Computed values

Task: estimate the RPBE on rescaled rev-vdW-DF2 geometries result for the δ-Ni₂Si(100) slab in which one Si atom 0.6 Å below the Ni-terminated surface is replaced by Ga (indexed with b < a < c) (remark: the same calculation in rev-vdW-DF2 missed its lab check on pure metals).
Answer: segregation energy relative to the equivalent site 3.5 Å below the surface (negative if this site is favored) -0.14 eV

Q: What does PBEsol on r2SCAN geometries give for As replacing Mo at the peak of the γ-surface path for a 1/2[11-1] displacement on (112) in Mo (molybdenum) (Im-3m, #229) (remark: not checked against measurements)?
A: The ΔE_seg (site adjacent to the fault plane, nearest position, negative = segregation favored) is -1.057 eV.